Calculated properties

VTeI [P21/m] | PET-OMat-S+D3(BJ) (machine-learned potential) | lowest ω_opt(Γ) (< 0 if imaginary): 86.56 cm-1
IrSbP [P21/c] | PET-OMat-S (machine-learned potential) | lowest ω_opt(Γ) (< 0 if imaginary): 94.71 cm-1
CaPS3 [C2/m] | PET-MAD-S 1.6+D3(BJ) (machine-learned potential) | lowest ω_opt(Γ) (< 0 if imaginary): -35.95 cm-1
SrAu2P [I-4m2] | BEEF-vdW | lowest ω_opt(Γ) (< 0 if imaginary): 53.50 cm-1
RbBeI3 [C2/m] | DFT-PBEsol | lowest ω_opt(Γ) (< 0 if imaginary): 17.96 cm-1
MnPt3Cu [Cmcm] | DFT-PBEsol (remark: not the ground state) | lowest ω_opt(Γ) (< 0 if imaginary): 68.22 cm-1
Pt4NiAg [P4/mmm] | EAM (force field) | lowest ω_opt(Γ) (< 0 if imaginary): 47.18 cm-1
Hf3RuZn2 [P4/mmm] | DFT-PBEsol | lowest ω_opt(Γ) (< 0 if imaginary): 71.80 cm-1
MgZrIrIn [F-43m] | DFT-PBEsol | lowest ω_opt(Γ) (< 0 if imaginary): 129.7 cm-1
Cs2NiCl5 [I4mm] | PET-OMat-S (machine-learned potential) | lowest ω_opt(Γ) (< 0 if imaginary): 38.40 cm-1
CsPbCl2Br [P4/mbm] | DFT-PBEsol | lowest ω_opt(Γ) (< 0 if imaginary): 17.90 cm-1
LaHfRh2 [P4/mmm] | DFT-PBEsol | lowest ω_opt(Γ) (< 0 if imaginary): 59.98 cm-1
MnPd3Ga2 [P4/mmm] | DFT-PBEsol | lowest ω_opt(Γ) (< 0 if imaginary): 58.77 cm-1
NiCuTe [P4/nmm] | DFT-PBEsol | lowest ω_opt(Γ) (< 0 if imaginary): 66.19 cm-1
Hf6ZnSn2 [P-62m] | DFT-PBEsol | lowest ω_opt(Γ) (< 0 if imaginary): 78.90 cm-1
TaIr5 [Cmmm] | DFT-PBEsol | lowest ω_opt(Γ) (< 0 if imaginary): 120.4 cm-1